Simulation summary

| crystal | symmetry | system | theory | remark | result |
|---|---|---|---|---|---|
| ordered GeSe0.25S0.75 | P-1 | fluorine replacing selenium, ordered structure, atoms exchanged with the bulk elements | r2SCAN+rVV10 with HSE06 band edges | not checked against measurements | formation energy with Fermi level in mid gap -1.56 eV; most stable charge with Fermi level in mid gap 1 e |
| N_O point defect close to the interface of amorphous HfO2 on amorphous In3GaZn2O8 | - | interface 1, depth 6.4 Å into a-In3GaZn2O8, CN(Ga) = 1, CN(In) = 2, CN(Zn) = 1 | r2SCAN | one site in one model; one charge is only metastable; the glass itself may hold the carrier; includes a wider rearrangement of the stack; the same calculation in HSE06 missed its lab check | transition level above valence band of amorphous In3GaZn2O8 (+2/+1) 1.44 eV |
| freestanding anatase-phase (I41/amd) TiO2 nanosheet with (101) faces and 6 cation layers | - | 2×1 supercell, non-passivated, 2 In_Ti and 1 V_O in each 39 Å² cell, dopants placed in the outermost cation layer | r2SCAN+rVV10 | not checked against measurements | solution energy (taking up bixbyite In2O3 and giving off rutile TiO2) 1.173 eV per In; change on doping in the vacuum-level step (face near the dopants minus far face) -0.59 eV |
| clean β-Ga2O3(010) | - | ordered monolayer of the alcohol C8H18O (R-OH → RO* + H*, R = octyl, H* on a surface anion), surface density 1.46 molecules per nm², 1 in each cell | rev-vdW-DF2 | includes a rearrangement of the surface | number of gauche bonds in the tails 0 per cell; mean number of bonds to the surface 1 per molecule; bond length from the molecule's O to the surface's Ga 1.83 Å |
| a-In–Ga–Zn–O with cation ratio In:Ga:Zn = 2:3:1 | - | O atom (bonded to 2 In and 2 Ga; to 1 In and 2 Ga without the defect; 3.34 Å from the defect) at an O vacancy holding one H (charge +1; as H on metal; the missing O was bonded to 1 In and 2 Ga; nearest metals Ga at 1.8 Å, In at 1.9 Å, Ga at 2.8 Å, Ga at 3.3 Å and Ga at 3.4 Å) | r2SCAN | not checked against measurements; a learned potential made the glass; without the cell's charged background, about 0.2 eV higher per unit of positive charge; with the core hole its sign may differ | initial-state O 1s binding-energy shift (relative to its element's mean in the defect-free film) 0.40 eV; initial-state O 1s binding-energy shift (relative to the same atom without the defect) 0.06 eV |
| hafnium oxide | Pca2_1 | yttrium replacing hafnium neighboring an interstitial hydrogen atom, charge -1, spin 1/2, about C1 symmetry, nucleus: O with 1 H at 1.53 Å, 2 Hf at 2.07 to 2.14 Å and 1 Y at 2.19 Å, 1.53 Å from the atom with the most spin | HSE06 | this charge is never the stable one; the electron may be partly the host's own | net p spin on the atom (in its PAW sphere) 0.221 electrons |
| zincblende Si0.5Ge0.5 | - | tin replacing germanium neighboring an interstitial hydrogen atom, an ordered alloy, charge 0, spin 1/2, about C3v symmetry, nucleus: Si with 3 Ge at 2.39 to 2.40 Å and 1 Sn at 2.55 Å, 2.55 Å from the atom with the most spin, mean of 3 alike | DD-PBE0 on HSE06 geometries | this charge is never the stable one; sensitive to the k-mesh; rough, as it's sensitive to the k-mesh; the isotropic part lacks core polarization | isotropic ²⁹Si hyperfine coupling a -3.44 MHz; axial ²⁹Si hyperfine coupling b (A∥ = a + 2b) -3.16 MHz |
| third transition state in the aqueous cleavage of the Ge-O bond of Ge(OGeH3)2(OH)-OGeH3 (a cluster model of GeO2) by acid hydrolysis with H3O⁺ | - | 3 further explicit waters, etchant at 1 mol/L, associative path; at this point: Ge-O breaks | ωB97M-V/SMD//B3LYP-D4 | - | Ge-O Wiberg bond order (bond to the leaving group) 0.17; intrinsic atomic orbital charge on the central Ge 1.73 e; intrinsic atomic orbital charge on the leaving O -0.81 e |
| O vacancy with 2 added H atoms near the amorphous HfO2/amorphous SiO2 interface | - | z = 2.7 Å into amorphous HfO2, with z = 0 at interface 1 | HSE06 | one site in one model | net spin moment (charge state 0) 0.00 μB |
| amorphous Ga-Zn-O with Ga:Zn = 2:1 | - | Ga atom (neighbours O at 1.78, 1.85 and 1.86 Å; H at 1.57 Å; nearest metal Zn at 2.83 Å; 1.57 Å from the defect) at an O vacancy holding two H (charge 0; as two H on metals; the missing O was bonded to 2 Ga and 1 Zn; nearest metals Ga at 1.7 Å, Zn at 1.8 Å, Ga at 2.1 Å, Ga at 3.0 Å and Ga at 3.3 Å) | HSE06 on r2SCAN geometries | such values missed their lab check; a learned potential made the glass | quadrupole coupling C_Q of ⁷¹Ga 15.9 MHz; field-gradient asymmetry η 0.78 |
| cubic BN (F-43m) with Ge on 1.56% of the B sites (1.3×10²¹ cm⁻³) | - | periodic array of neutral dopants, at the undoped r2SCAN lattice, no spin-orbit coupling | HSE06 on r2SCAN geometries | not checked against measurements | shift of the valence band edge on doping (aligned at the host's cores) -0.040 eV; spectral weight kept by the valence band edge 99 %; share of the valence band edge on Ge 0.3 %; shift of the conduction band edge on doping (aligned at the host's cores) -0.187 eV; spectral weight kept by the conduction band edge 98 %; share of the conduction band edge on Ge 6.1 % |
| a-In–Ga–Zn–O with cation ratio In:Ga:Zn = 5:1:6 | - | O atom (bonded to 1 In, 1 Ga and 1 Zn; to 2 In, 1 Ga and 1 Zn without the defect; 3.03 Å from the defect) at interstitial H (charge +1; as a hydroxyl; nearest metals Ga at 2.4 Å, In at 2.6 Å, Zn at 2.9 Å, In at 3.1 Å and In at 3.2 Å) | HSE06 on r2SCAN geometries | such values missed their lab check; a learned potential made the glass | quadrupole coupling C_Q of ¹⁷O -3.87 MHz |
| (101) surface of α-cristobalite SiO2 with 4.9 Q³ silanols/nm² | - | band of the O-H stretch of OH bonded to Si (the lower in wavenumber of 2 such; 2 modes per cell) at the reacting site after the step O-HfCl3* + Me2NNH2 → O-HfCl2(NHNMe2)* + HCl (earlier: HfCl4 binds at O-H and loses Cl as HCl), simulation cell of 1.6 nm² | rev-vdW-DF2 | not checked against measurements; the product may have lower forms | infrared intensity (per cell, field normal to the surface) 21 km/mol |
| Ru(0001), with a quarter layer of O in hcp hollows (2×2) | - | band of the umbrella of CH3 bonded to Ru (one mode per cell) at the reacting site after the step Pt(MeCp)Me3 → Pt(MeCp)Me2* + Me*, simulation cell of 1.0 nm² | r2SCAN+rVV10 | such values missed their lab check in r2SCAN+rVV10; the product may have lower forms | harmonic wavenumber 1144 cm-1; harmonic wavenumber with D in place of H 876 cm-1 |
| gold | Fm-3m | vacancy-assisted molybdenum migration, on the Au sublattice, in a pair with one Au vacancy | PBEsol on r2SCAN geometries | the same calculation in r2SCAN missed its lab check on differences between solutes | activation energy of diffusion with equilibrium vacancies 2.22 eV; activation energy of diffusion at a fixed vacancy concentration 1.57 eV |
| monoclinic zirconia | - | beryllium replacing zirconium, charge -1, spin 1/2, about C1 symmetry, nucleus: Zr with 7 O at 2.05 to 2.21 Å, 2.2 Å from the atom with the most spin | PBEsol on HSE06 geometries | this charge is never the stable one | quadrupole coupling eQVzz/h of ⁹¹Zr -30.0 MHz; net spin on the atom (in its Voronoi cell) -0.011 electrons |
| aqueous cleavage of the Si-O bond of SiH(SiH3)2-OH (a cluster model of silicon) by OH⁻ | - | 3 added explicit waters, c(etchant) = 1 mol/L, along the associative path | DLPNO-CCSD(T)/CBS//B3LYP-D4 plus ωB97M-V/SMD solvation | this method missed its lab check; the change with temperature is unreliable | log10 of the Eyring rate per bond in s⁻¹ (80 °C, 1 mol/L of etchant) 4.2 |
| Si2Cl6 adsorbed on bare Cu(100) | - | coverage 0.99 per nm², intact | rev-vdW-DF2 | the same calculation in r2SCAN+rVV10 missed its lab check; at best metastable, as a reacted form is lower in r2SCAN+rVV10 | adsorption energy (negative if bound) -0.55 eV |
| grain boundary diffusion of Ge along the Σ5 (210)[001] symmetric tilt grain boundary in fcc Rh | - | - | PBEsol | the same calculation in r2SCAN missed its lab check; may depend on the cell's width | migration barrier of the Ge interstitial or interstitialcy (along [1-20]) 1.91 eV |
| non-polar Pbcn phase of HfO2 with 6.25% of the cations replaced by La and 1.56% of the O sites vacant for charge compensation | - | polar-phase (111) in-plane lattice, ε_∥ = +1%, this phase in its lowest-energy epitaxial orientation, single quasirandom Hf30La2O63 supercell | r2SCAN+rVV10 | - | volume per cation site 35.80 Å³; mean in-plane stress (positive if tensile) 0.9 GPa |
| amorphous In-Zn-O with In:Zn = 1:5 | - | Zn atom (bonded to 3 O; to 4 O without the defect; 2.43 Å from the defect) at interstitial H (charge -1; as a hydroxyl; nearest metals Zn at 2.4 Å, Zn at 2.4 Å, Zn at 2.4 Å, Zn at 2.6 Å and Zn at 2.7 Å) | LAK on r2SCAN geometries | such values missed their lab check; a learned potential made the glass; metals trap two of the electrons, and in HSE06 such forms are almost never as stable as charge +1; includes a lasting rearrangement of the glass | quadrupole coupling C_Q of ⁶⁷Zn 24.2 MHz |
| amorphous Ga-Zn-O with Ga:Zn = 1:5 | - | hydroxyl's O at an O vacancy holding two H (charge +2) | LAK on r2SCAN geometries | such values missed their lab check; a learned potential made the glass; some sites include a lasting rearrangement of the glass | size of the quadrupole coupling C_Q of ¹⁷O (mean over 7 sites) 6.43 MHz; size of the quadrupole coupling C_Q of ¹⁷O (lowest of 7 sites) 5.25 MHz; size of the quadrupole coupling C_Q of ¹⁷O (highest of 7 sites) 7.31 MHz; scatter (1σ) of the size of the quadrupole coupling C_Q of ¹⁷O (over 7 sites) 0.70 MHz |
| the reaction TaCp(CO)4* → TaCp(CO)3* + CO* on N-terminated ε-TaN(10-11) | - | - | r2SCAN+rVV10//rev-vdW-DF2 | this method puts whole depositions too far uphill | reaction energy (each species adsorbed separately) -2.57 eV |
| gaseous W(NH2)4F2 | - | - | ωB97X-D3(BJ) | - | dipole moment 2.10 D |